Computed values

Within rMS-RPBEl, Nb_Ti in cubic Ti6Pt7Al16 in Fm-3m (substituted fraction x = 1/6) is found to have a density of states within about 0.4 eV of the Fermi energy of 0.315 states/eV per atom. Y_In (q = 0) in cubic YPdAuIn in F-43m (cell size N_atoms = 32) was studied in MS-PBEl, where its density of states within about 0.4 eV of the Fermi energy equals 0.454 states/eV per atom. Within PBEsol, orthorhombic Sc4Sb3Te in Cmmm is found to have a density of states within about 0.4 eV of the Fermi energy of 0.355 states/eV per atom. Within r²SCAN, rhombohedral ordered Sr0.25Ca0.75HfSb2 in R-3m is found to have a density of states within about 0.4 eV of the Fermi energy of 0.191 states/eV per atom and a ΔE_mix vs. R-3m CaHfSb2 and R-3m SrHfSb2 of 4.645 meV per atom. Within HSE06, tetragonal Pt2CuAl in P4/mmm is found to have a density of states within about 0.4 eV of the Fermi energy of 0.177 states/eV per atom. Lu_Sc in tetragonal ScRuGa5 in P4/mmm (substituted fraction x = 1/4) was studied in v2-sregTM, where its density of states within about 0.4 eV of the Fermi energy equals 0.366 states/eV per atom. Cd substituting for Ga (14-fold site) in ScRuGa3 in Pm-3m (1 in 18) was studied in HSE06, where its density of states within about 0.4 eV of the Fermi energy equals 0.290 states/eV per atom. Within HSE06+D3(BJ), Zr_Ta in 2H-tantalum disulphide in P6_3/mmc (substituted fraction x = 1/8) (remark: doubtful: the cells may differ in a second way, such as a distortion that only some of them made, so their differences needn't come from the stated change) is found to have a density of states within about 0.4 eV of the Fermi energy of 0.378 states/eV per atom. H-phase Ti2AlC was studied in HISS, where its density of states within about 0.4 eV of the Fermi energy equals 0.257 states/eV per atom. W_V in tetragonal Ta6VRu in I4/mmm (substituted fraction x = 1/4) was studied in HISS, where its density of states within about 0.4 eV of the Fermi energy equals 0.691 states/eV per atom. Within r²SCAN, trigonal BaYCu2Ge2 in P-3m1 is found to have a density of states within about 0.4 eV of the Fermi energy of 0.415 states/eV per atom. Hf_Ca in tetragonal CaLa5 in P4/mmm (substituted fraction x = 1/4) was studied in HSE06, where its density of states within about 0.4 eV of the Fermi energy equals 1.211 states/eV per atom. Within vdW-DF-cx, Mn_Mg in tetragonal Ca3Mg2Ag in P4/mmm (substituted fraction x = 1/8) is found to have a density of states within about 0.4 eV of the Fermi energy of 0.806 states/eV per atom, a spin polarization near the Fermi level of -7.91 %, a net spin magnetic moment per cell of 4.154 μ_B and a maximum site-projected spin moment of 4.210 μ_B. Pb substituting for Al (next to 2 Al and 6 Au) in La2Au7Al3 in P2/m (1 in 6) was studied in r2SCAN+SOC, where its density of states within about 0.4 eV of the Fermi energy equals 0.409 states/eV per atom. cubic ZrRuCoGa in F-43m was studied in WC, where its density of states within about 0.4 eV of the Fermi energy equals 0.286 states/eV per atom. Within LDA, Ag_Pt (next to 11 Pt and 1 Rh) in tetragonal RhPt8 in I4/mmm (substituted fraction x = 1/24) (remark: doubtful: the average over energy may be far from the value at the Fermi level itself, and can even change the other way) is found to have a density of states within about 0.4 eV of the Fermi energy of 1.555 states/eV per atom. Within PBEsol, a neutral H interstitial in Zr4C3O in Cmmm (32-atom cell) is found to have a density of states within about 0.4 eV of the Fermi energy of 0.256 states/eV per atom. Within PBEsol, Al_Ga in cubic Ba2RuIrGa6 in Fm-3m (substituted fraction x = 1/24) is found to have a density of states within about 0.4 eV of the Fermi energy of 0.363 states/eV per atom. Within r2SCAN-L, H_i (q = 0) in monoclinic Ca3Ga5 in P2_1/m (cell size N_atoms = 32) is found to have a density of states within about 0.4 eV of the Fermi energy of 0.314 states/eV per atom. Within r²SCAN, tetragonal PdNiZn5 in P4/mmm is found to have a density of states within about 0.4 eV of the Fermi energy of 0.331 states/eV per atom. Ti2V4Co5Ir in Imm2 was studied in r²SCAN, where its density of states within about 0.4 eV of the Fermi energy equals 0.658 states/eV per atom, its spin polarization near the Fermi level equals 71.30 %, its maximum site-projected spin moment equals 1.532 μ_B and its ΔE_mix vs. Immm Ti6Co5Ir and Immm V6Co5Ir equals 5.243 meV per atom. Within r2SCAN+rVV10, LaPdGeN in P4/nmm is found to have a density of states within about 0.4 eV of the Fermi energy of 0.359 states/eV per atom. Within rMS-RPBEl, Au substituting for V in VCo3 in Pm-3m (1 in 8) is found to have a density of states within about 0.4 eV of the Fermi energy of 0.979 states/eV per atom. tetragonal ordered RuGe0.125Si0.875 in P4/mmm was studied in PBEsol, where its density of states within about 0.4 eV of the Fermi energy equals 0.170 states/eV per atom. Ti_Zr (8-fold site) in hexagonal Zr5Ga3 in P6_3/mcm (substituted fraction x = 1/20) was studied in r2SCAN+SOC, where its density of states within about 0.4 eV of the Fermi energy equals 0.879 states/eV per atom. V_Ta (q = 0) in trigonal TaNb2SiC4 in P3m1 (cell size N_atoms = 32) was studied in PBEsol, where its density of states within about 0.4 eV of the Fermi energy equals 0.390 states/eV per atom. Pd_Rh (q = 0) in rhombohedral LaRhPd2Al4 in R-3m (cell size N_atoms = 32) was studied in r2SCAN+SOC, where its density of states within about 0.4 eV of the Fermi energy equals 0.453 states/eV per atom. Within LDA, Te_S (site 2 of 4) in a sheet of TaMo3S4Se4 (substituted fraction x = 1/12) is found to have a density of states within about 0.4 eV of the Fermi energy of 0.377 states/eV per atom. Within TASK, a neutral Sr interstitial in SrCuGe in P63/mmc (24-atom cell) is found to have a density of states within about 0.4 eV of the Fermi energy of 0.342 states/eV per atom. Within PBEsol, rutile tungsten(IV) oxide in P4_2/mnm is found to have a density of states within about 0.4 eV of the Fermi energy of 0.272 states/eV per atom. rhombohedral CaGe2P2 in R-3m was studied in HSE06, where its density of states within about 0.4 eV of the Fermi energy equals 0.080 states/eV per atom. tetragonal HfZrCoSi2 in I-4m2 was studied in r²SCAN, where its density of states within about 0.4 eV of the Fermi energy equals 0.556 states/eV per atom, its spin polarization near the Fermi level equals 19.47 %, its G_Hill equals 45.10 GPa, its Young's modulus E in the Hill approximation equals 122.3 GPa, its C11 equals 185.9 GPa and its C12 equals 127.9 GPa.